Computed values

With DFT (LDA), we obtain for ordered PtGe₀.₅Si₀.₅ (1 0 0) in #31 (film thickness 3.6 Å) an average DOS within approximately ±0.2 eV of the Fermi level of 0.585 states/eV per atom.

With WC, we obtain for Ti₃CN₂ (0 0 1) in #71 (film thickness 9.1 Å) an average DOS within approximately ±0.2 eV of the Fermi level of 0.494 states/eV per atom.

Calculations on VTaC (11-20) in #156 (film thickness 7.6 Å) with DFT (PBEsol) yield an average DOS within approximately ±0.2 eV of the Fermi level of 0.786 states/eV per atom.

Calculations on a slab model of the (001) surface of hafnium carbide (thickness ≈ 12 Å) with DFT (r2SCAN) yield an average DOS within approximately ±0.2 eV of the Fermi level of 0.126 states/eV per atom.

Calculations on a (11-20) film of SrAlGe (about 11 Å thick (on the ordered crystal's own axes), with Ga for the outermost Al) with DFT (r2SCAN) yield an average DOS within approximately ±0.2 eV of the Fermi level of 0.393 states/eV per atom.

With WC, we obtain for a slab model of the (001) surface of NiPtCo (~13 Å thick ({0001} of the parent hexagonal lattice), outermost Pt replaced by Pd) an average DOS within approximately ±0.2 eV of the Fermi level of 1.294 states/eV per atom, an electron spin polarization in an energy window around E_F of -71.71 % and a maximum local spin moment of 1.927 μ_B.

Calculations on GeBi₂Se₂Te₂ (10-11) in #166 (film thickness 10.7 Å) with DFT (PBEsol) (remark: doubtful) yield an average DOS within approximately ±0.2 eV of the Fermi level of 0.141 states/eV per atom.

With DFT (PBE), we obtain for body-centered cubic tantalum (1 1 0) (film thickness 16.4 Å) an average DOS within approximately ±0.2 eV of the Fermi level of 1.316 states/eV per atom.

Calculations on ZrTe in P-6m2 with DFT (PBE) (remark: doubtful) yield an average DOS within approximately ±0.2 eV of the Fermi level of 0.164 states/eV per atom.

Calculations on the (001) surface of Ru2Pt in Immm (12.4 Å film) with r2SCAN+D3(BJ)-ATM yield an average DOS within approximately ±0.2 eV of the Fermi level of 1.403 states/eV per atom.

Calculations on NiCoSi₄ (1 0 1) in #123 (film thickness 9.2 Å) with DFT (PBEsol) yield an average DOS within approximately ±0.2 eV of the Fermi level of 0.219 states/eV per atom.

Calculations on Cu₃Ni₂ in #71 with DFT (PBE) yield an average DOS within approximately ±0.2 eV of the Fermi level of 0.906 states/eV per atom, an electron spin polarization in an energy window around E_F of -36.71 % and a maximum local spin moment of 0.199 μ_B.